DFT results

## Ag₄LaCa (space group No. 44)
DFT (r2SCAN) results
near-Fermi-level density of states (DOS, window half-width ≈ 0.2 eV): 0.577 states/eV per atom